[r2SCAN+rVV10] Er(10-10) with a LaMg(110) overlayer: work of separation = 1.81 J/m², shortest interatomic distance across the interface = 3.05 Å, Φ(LaMg) − Φ(Er) = -0.20 eV
[DFT (r2SCAN)] amorphous Si0.8Ga0.2O1.9 on InAs (remark: a learned potential made the glass; this method failed its lab check): density of the dielectric = 2.540 g/cc, ε_inf (insulator) = 2.227
[r2SCAN with HSE06 band edges] La5Si3/Si(001) Schottky junction, with interfacial Sc (remark: this method failed its lab check): n-type barrier height = 0.28 eV, p-type barrier height = 0.84 eV
[r2SCAN with HSE06 band edges] PtGa2/β-Ga2O3(001) Schottky junction (remark: this method failed its lab check): n-type barrier height = 0.85 eV, p-type barrier height = 3.33 eV
[r2SCAN+rVV10 with HSE06 band edges] ScAlN2(010) [wurtzite (10-10)]/BaHI(001) interface: VBM of ScAlN2 relative to BaHI = 1.74 eV, CBM of ScAlN2 relative to BaHI = 2.46 eV
[DFT (r2SCAN)] Ta5Sb4/AlP(110) Schottky junction: interface energy = 1.23 J/m²
[r2SCAN+rVV10] P63/mmc Hf2S(0001) on Fd-3m Ge(111): shortest interatomic distance across the interface = 2.65 Å, interfacial dipole shift = -0.69 eV
[DFT (r2SCAN)] NiGa/6H-SiC(0001) Schottky junction: interface energy = 1.76 J/m²
[r2SCAN+rVV10] Ni(001) on C(0001) (graphite structure) (remark: this method failed its lab check): work of separation = 0.65 J/m², work of adhesion (lesser of the work of separation and twice the metal surface energy) = 0.65 J/m², contact angle (CA) = 141 deg [experimental value: Ni on C (graphite): work of adhesion = 2.63 J/m² (1823 K, liquid metal, contact angle)]
[r2SCAN+rVV10 with HSE06 band edges] BaSrTi2O6(100) [perovskite (110)]/YFeO3(001) interface: VBM of BaSrTi2O6 relative to YFeO3 = -0.68 eV, CBM of BaSrTi2O6 relative to YFeO3 = -1.00 eV
[r2SCAN with HSE06 band edges] Cr/BAs(110) Schottky junction (remark: this method failed a lab check: a barrier's change between two contacts on one III–V crystal; this method failed a lab check: a barrier's change between two nitrides or other such compounds on Si or Ge): n-type barrier height = 1.27 eV, p-type barrier height = 0.49 eV
[r2SCAN with HSE06 band edges] α-FeSi2/In2AsP(001) Schottky junction (remark: this method failed a lab check: a barrier's change between two contacts on one III–V crystal; this method failed a lab check: a barrier's change between two nitrides or other such compounds on Si or Ge): n-type barrier height = -0.10 eV, p-type barrier height = 0.85 eV
[r2SCAN+rVV10 with HSE06 band edges] P63/mmc Ti2AlN(0001) on P-3m1 HfS2(0001) (remark: this method failed a lab check: a barrier's change between two metals on one substrate): n-type barrier height = 0.20 eV, p-type barrier height = 1.64 eV
[r2SCAN+rVV10 with HSE06 band edges] P42/mnm MgSb2O6(100) on P42/mnm SnO2(100): VBM of MgSb2O6 relative to SnO2 = -0.12 eV, CBM of MgSb2O6 relative to SnO2 = 0.30 eV
[a dielectric-dependent hybrid with spin–orbit coupling] β-Ga1.25Al0.75O3/β-Ga0.75Al1.25O3 on β-Ga1.25Al0.75O3(−201): CBM of β-Ga0.75Al1.25O3 relative to β-Ga1.25Al0.75O3 = 0.477 eV, calculated E_g(β-Ga1.25Al0.75O3) = 5.946 eV, calculated E_g(β-Ga0.75Al1.25O3) = 6.578 eV
[r2SCAN+rVV10] AcOCl(001) with a cubic CdS(100) overlayer: work of separation = 0.62 J/m², shortest interatomic distance across the interface = 2.83 Å, interfacial dipole shift = -0.19 eV